DFT results

| crystal | space group | case | measured | functional | remark | result |
|---|---|---|---|---|---|---|
| HfAuCu₄ | F4̄3m | (001) biaxial strain, ε = +2% | - | r2SCAN meta-GGA | - | calculated electronic band gap 0.0 eV |
| TiHf₂Ga | P4/mmm | in the unit cell of TiNb₂Ga | - | r2SCAN meta-GGA | - | density of states within about 0.2 eV of the Fermi energy 1.001 states/eV per atom; direction-averaged ω_p 3.911 eV; basal-plane Drude plasma energy ħω_p 4.006 eV; c-axis unscreened plasma energy 3.713 eV; orientationally averaged ρλ figure of merit 10.68 10⁻¹⁶ Ω m²; basal-plane ρλ 10.18 10⁻¹⁶ Ω m² |
| HfNbO₄ | I4₁md | - | - | r2SCAN meta-GGA | without LO-TO splitting | highest phonon wavenumber at q = 0 (without LO–TO splitting) 725 cm^-1 |
| InGa3N4 | P-43m | -1% uniaxial strain along [110] | - | GFN1-xTB (tight binding) | - | strain energy E_s 0.520 meV/atom; σ_uniaxial (tensile > 0) -1.235 GPa |
| Ta₂Ru₃In | P4/mmm | - | - | PET-MAD-S 1.6 (machine-learned potential) | - | VRH shear modulus G 69.59 GPa; Hill-averaged Young's modulus 184.0 GPa; c11 271.7 GPa; c12 166.2 GPa; c13 126.4 GPa; c33 202.2 GPa |
| As2O3 | Fdd2 | - | As2O3 (senarmontite type, Fd-3m): static permittivity = 3.3 | DFT (PBEsol) | - | static ε_r 6 |
| Sc₂Au₂CuAg | I4/mmm | - | - | PET-MAD-S 1.6 (machine-learned potential) | - | average volume per atom 18 Å^3/atom |
| LaMoO₄ | C2/c | - | - | DFT (PBEsol) | - | incompressibility 140 GPa |
| Ti₄AlSiN₂ | P6̄m2 | - | - | PET-MAD-S 1.6 (machine-learned potential) | without LO-TO splitting | highest phonon wavenumber at q = 0 (without LO–TO splitting) 579 cm^-1 |
| VGaO2 | R-3m | - | - | DFT (PBEsol) | - | frequency of the lowest Γ-point optical mode (negative values denote imaginary frequencies) 85.14 cm^-1 |
| InAl₄P₃As₂ | I4̄m2 | in the unit cell of InGa₄P₃As₂ | - | PET-MAD-S 1.6 (machine-learned potential) | without LO-TO splitting | highest phonon wavenumber at q = 0 (without LO–TO splitting) 461 cm^-1 |
| RuPt₄ | R3̄m | - | - | r2SCAN meta-GGA | - | a-axis lattice constant 2.762 Å; c 33.91 Å; volumetric mass density 19.60 g/cm^3; average nearest-neighbor distance 2.715 Å |